Calculated properties

Calculations on CrCoB2 [Pmn21] with PBEsol yield a density of electronic states g(E) within roughly 0.2 eV on either side of the Fermi level of 0.860 states/eV per atom.

With rev-vdW-DF2, we obtain for Re2S3Se [P3m1] a density of electronic states g(E) within roughly 0.2 eV on either side of the Fermi level of 0.785 states/eV per atom.

With RPBE, we obtain for rhombohedral Hf2Ti2C3N [R-3m, rhombohedral] a density of electronic states g(E) within roughly 0.2 eV on either side of the Fermi level of 0.148 states/eV per atom.

With PBE, we obtain for cubic ordered CoHg0.5Cd0.5 [Fm-3m, cubic] (remark: not the ground state) a density of electronic states g(E) within roughly 0.2 eV on either side of the Fermi level of 1.888 states/eV per atom, a mean Fermi speed of 1.614 10⁵ m/s and a max. atomic spin moment ms of 1.160 Bohr magnetons.

With revPBE, we obtain for monoclinic ordered PdGe0.5Si0.5 [P21/m, monoclinic] (biaxially strained by +2.4% in the (001) plane) a density of electronic states g(E) within roughly 0.2 eV on either side of the Fermi level of 0.241 states/eV per atom.

Calculations on orthorhombic HfNbTi2Si4 [Pmmm, orthorhombic] (external pressure of 6 GPa) with r2SCAN yield a density of electronic states g(E) within roughly 0.2 eV on either side of the Fermi level of 0.494 states/eV per atom.

Calculations on monoclinic FeTi2S3Se [Cm, monoclinic] with vdW-DF-C09 yield a density of electronic states g(E) within roughly 0.2 eV on either side of the Fermi level of 0.593 states/eV per atom.

With PBEsol, we obtain for orthorhombic Zr2VRu3Si3 [Amm2, orthorhombic] (-1.5% [100] uniaxial strain) a density of electronic states g(E) within roughly 0.2 eV on either side of the Fermi level of 0.693 states/eV per atom, a spin polarisation in the vicinity of the Fermi level of 4.81 %, a total energy per atom referenced to zero strain of 1.653 meV atom⁻¹ and an axial stress under uniaxial loading (tensile positive) of -2.212 GPa.